Simulation summary

r²SCAN predicts that a Sb substitutional on Sn next to a vacancy on the Sn sublattice in rutile stannic oxide [#136] (defect charge of -3) has a Sn Bader charge averaged over 2 atoms located 4.5 Å from the center of the defect of 2.54 e, a Sn Bader charge averaged over 2 atoms located 4.6 Å from the center of the defect of 2.56 e and a Bader charge of one Sn atom 4.9 Å from the defect center of 2.55 e.